amorphous mixed oxide of indium, gallium and zinc in the atomic proportions 1:4:1, Ga atom (bonded to 4 O at 1.83 to 1.93 Å), quenched structure 5, no defects by HSE06 on r2SCAN geometries (remark: such values missed their lab check; a learned potential made the glass; the sign means little, as η is near 1) → quadrupole coupling C_Q of ⁷¹Ga -16.1 MHz